First-principles data

Hf(NEtMe)4 adsorbed on fluorinated rutile SnO2(110), with 4.7 terminal F and 4.7 bridging F per nm², coverage 0.58 per nm², reacted: its Hf on 2 F, rearranged, and in the adsorbate 1 N-N bond formed by r2SCAN+rVV10 (remark: not checked against measurements; electrons probably enter the slab's conduction band, so it's sensitive to the cell and method; depends on the slab's thickness; other products may be lower) => reactive adsorption energy E_ads vs. gas-phase adsorbate (more negative = stronger binding) -3.42 eV
amorphous HfSiO4, reaction Si-O + CH3OH → Si-OCH3 + H-O of one molecule with one Si-O bond, at one 1.66 Å bond picked as typical, with the attacked Si bonded to 4 O, and the leaving O to 1 Si and 2 Hf at angles of 100° and 101° to the bond by rev-vdW-DF2 on r2SCAN+rVV10 geometries (remark: barely checked against measurements; a learned potential made the glass; probably about 0.2 eV too low, to judge by coupled cluster on molecules; the search is unsure in glasses with a metal; the highest of 2 saddles; a higher saddle may lie on the way) => transition-state energy relative to the gas-phase molecule and pristine glass 1.79 eV
Si-Si bond oxidation of SiF3-Si(GeH3)3 (SiGe cluster model) by HO2⁻ in aqueous solution, stepwise oxidation mechanism, 3 additional explicit waters, etchant concentration 1 mol/L by ωB97M-V/SMD//B3LYP-D4 (remark: this method missed its lab check; another path, with a much lower barrier, may be taken instead) => gas-phase electronic energy term in the Gibbs free energy barrier ΔG‡ at 25 °C 9.6 kJ mol⁻¹, continuum solvation contribution to the Gibbs energy of activation at 25 °C 32.3 kJ mol⁻¹, zero-point component ΔE_ZPE of the Gibbs activation energy at 25 °C -5.0 kJ mol⁻¹, thermal enthalpy contribution to ΔG‡ at 25 °C -0.5 kJ mol⁻¹, entropic component of the activation free energy (−TΔS, 25 °C) 1.8 kJ mol⁻¹
C_i point defect near the interface of a-Al2O3 on a-InGaZn4O7, 0.1 Å into the amorphous Al2O3 from interface 2, bonded to 2 O + 1 Zn at charge +3, bonded to 1 Ga + 1 O + 1 Zn at charge 0 by hybrid DFT (HSE06) (remark: one site in one model) => M_tot (spin) for charge state 0 0.00 μ_B, shortest bond length of the C atom, to O, charge state 0 1.214 Å, IAO-based partial atomic charge on C at total charge 0 -0.28 e